[HSE06] Zn2SeS (space group P-4m2), 4 + 4 superlattice: mh* (harmonic average over directions) = 0.456 m0
[PBEsol+D3] monoclinic Al2SeSBrCl (space group Pm, No. 6), 1 + 1 superlattice: mh* (harmonic average over directions) = 1.091 m0, median optical transition energy E_med = 7.026 eV
[TM] ZrTiSe2H2Br2 (space group R3m), 1 + 1 superlattice: mh* (harmonic average over directions) = 0.905 m0
[mBJ] monoclinic Ga2CuAgSe2Te2 (space group C2, No. 5): mh* (harmonic average over directions) = 0.353 m0
[r2SCAN] monoclinic Si4N4SO (space group Cm, No. 8) (remark: doubtful): mh* (harmonic average over directions) = 2.222 m0
[LDA (VWN)] trigonal Cu2NaKTe2 (space group P-3m1, No. 164): mh* (harmonic average over directions) = 0.148 m0
[HSE06] monoclinic CdMgRbCsSb2 (space group Pm, No. 6), 2 + 2 superlattice: mh* (harmonic average over directions) = 0.415 m0, shear modulus (VRH average) = 11.75 GPa, modulus of elasticity (Hill average) = 29.07 GPa, Voigt-Reuss-Hill Poisson ratio ν_VRH = 0.237, longitudinal wave velocity of the polycrystalline aggregate = 2.718 km/s, polycrystalline shear wave velocity = 1.596 km/s
[LAK] orthorhombic SiGeO4 (space group P2221, No. 17), 4 + 4 superlattice: mh* (harmonic average over directions) = 4.525 m0
[PBEsol] trigonal K6OSeS (space group P3m1, No. 156), 1 + 1 superlattice: mh* (harmonic average over directions) = 1.373 m0, shear modulus (VRH average) = 12.86 GPa, modulus of elasticity (Hill average) = 32.14 GPa, largest normal-mode wavenumber at the simulation cell's Brillouin-zone center = 311.1 1/cm, median optical transition energy E_med = 5.543 eV, Voigt-Reuss-Hill Poisson ratio ν_VRH = 0.249
[OFR2] MgCdZnHgSe4 (space group Pm), 2 + 2 superlattice (remark: doubtful): mh* (harmonic average over directions) = 0.250 m0
[r2SCAN] monoclinic ZnSiSbAs (space group C2, No. 5), 3 + 3 superlattice: mh* (harmonic average over directions) = 0.245 m0
[PBEsol] Pb3SnTe4 (space group C2/m) (remark: doubtful): mh* (harmonic average over directions) = 0.083 m0